Compound	Space group	System	Method	Remark	Result
tetragonal Mg1 Mn1 P1	P4/nmm	-	PBEsol+DMFT	-	largest long-lived d-shell local moment in the paramagnetic state 2.383 μ_B; largest equal-time local magnetic moment of any d shell 2.850 μ_B
CsNiC2N2Cl	I4/mmm	-	PBEsol+DMFT	-	largest long-lived d-shell local moment in the paramagnetic state 1.790 μ_B; largest equal-time local magnetic moment of any d shell 1.863 μ_B
cubic BaMoO$_3$	-	-	PBEsol+DMFT	-	largest long-lived d-shell local moment in the paramagnetic state 0.494 μ_B; largest equal-time local magnetic moment of any d shell 1.790 μ_B
hexagonal In1 Ni3	P6$_3$/mmc	point defect Pt$_{\mathrm{Ni}}$, site fraction 1/18	PBEsol+DMFT	-	largest long-lived d-shell local moment in the paramagnetic state 0.202 μ_B; largest equal-time local magnetic moment of any d shell 1.010 μ_B
MgMnTeO6	P312	neutral Mn interstitial, 27-atom cell	PBEsol+DMFT	not the ground state	largest long-lived d-shell local moment in the paramagnetic state 2.970 μ_B; largest equal-time local magnetic moment of any d shell 3.191 μ_B
monoclinic Fe4 S5 Se1	C2	-	PBEsol+DMFT	-	largest long-lived d-shell local moment in the paramagnetic state 0.247 μ_B; largest equal-time local magnetic moment of any d shell 1.632 μ_B; mass enhancement m*/m 1.363
Bi4V2O11	P-1	neutral O vacancy (site 4 of 6), 34-atom cell	PBEsol+DMFT	-	largest long-lived d-shell local moment in the paramagnetic state 0.062 μ_B; largest equal-time local magnetic moment of any d shell 1.516 μ_B
Zr2TiVN4	R3m	(11-20) surface, 4.6 Å film	PBEsol+DMFT	-	largest long-lived d-shell local moment in the paramagnetic state 0.440 μ_B; largest equal-time local magnetic moment of any d shell 1.795 μ_B; mass enhancement m*/m 1.241
Cu3AsS4	I-42m	Cr substituting for As, 1 in 4	PBEsol+DMFT	-	largest long-lived d-shell local moment in the paramagnetic state 1.604 μ_B; largest equal-time local magnetic moment of any d shell 2.440 μ_B
Ti3ZnC	R-3m	-	PBEsol+DMFT	-	largest long-lived d-shell local moment in the paramagnetic state 0.156 μ_B; largest equal-time local magnetic moment of any d shell 1.630 μ_B; mass enhancement m*/m 1.247
monoclinic B6 Mn1 V1	Cm	-	PBEsol+DMFT	-	largest long-lived d-shell local moment in the paramagnetic state 0.610 μ_B; largest equal-time local magnetic moment of any d shell 1.935 μ_B; mass enhancement m*/m 1.662
orthorhombic Ni1 O4 Te1	Imma	(110) surface, 8.5 Å thick film	PBEsol+DMFT	not the ground state	largest long-lived d-shell local moment in the paramagnetic state 1.131 μ_B; largest equal-time local magnetic moment of any d shell 1.446 μ_B
Co5 Fe1	-	(010) slab, slab thickness of about 10 Å	PBEsol+DMFT	-	largest long-lived d-shell local moment in the paramagnetic state 1.763 μ_B; largest equal-time local magnetic moment of any d shell 2.355 μ_B
rhombohedral Co1 Hf1 In1 Pt1	R3m	point defect Hg$_{\mathrm{In}}$, site fraction 1/8	PBEsol+DMFT	-	largest long-lived d-shell local moment in the paramagnetic state 1.237 μ_B; largest equal-time local magnetic moment of any d shell 1.667 μ_B
orthorhombic Co5 P2 Sr1	Immm	-	PBEsol+DMFT	-	largest long-lived d-shell local moment in the paramagnetic state 0.422 μ_B; largest equal-time local magnetic moment of any d shell 1.437 μ_B; mass enhancement m*/m 1.647
monoclinic Co6 Ni1 Ti5	C2/m	-	PBEsol+DMFT	-	largest long-lived d-shell local moment in the paramagnetic state 0.202 μ_B; largest equal-time local magnetic moment of any d shell 1.615 μ_B